formula  space group  case  method  longitudinal wave velocity of the polycrystalline aggregate [km s⁻¹]  aggregate shear-wave velocity VS [km s⁻¹]  Debye temperature derived from elastic moduli [K]
CoFe2Ni  P4/mmm, No. 123  -  PBEsol  5.593  2.858  431.5
Nb7Co  Im-3m  -  PET-OMat-S (machine-learned potential)  5.100  1.952  254.8
germanium ditelluride  Pa-3, No. 205  in the unit cell of PbTe2  PET-OMat-S (machine-learned potential)  2.375  1.491  143.7
Fe4V5W  P4/mmm, No. 123  -  PBEsol  6.076  2.868  419.2
CuIr3N  Pm-3m, No. 221  -  PET-OMat-S (machine-learned potential)  4.724  2.316  327.1
B6Mn23  Fm-3m, No. 225  under 1.5 GPa  SevenNet-l3i5 (machine-learned potential)  7.356  3.825  593.6
IrMoTaV  F-43m, No. 216  -  PET-OMat-S (machine-learned potential)  5.098  2.587  347.1
CaIn  Pm-3m, No. 221  in the unit cell of CaLi  SevenNet-0 (machine-learned potential)  2.874  1.339  142.4